Calculated properties

Crystal  Symmetry  Method  Remark  Energy of mixing from In3GaTe2Se2 and In3GaTe2S2 in the Cm structure [meV/atom]
In3GaTe2SeS  Cm  r2SCAN+rVV10  doubtful: it includes the strain energy of another functional's geometry  -2.280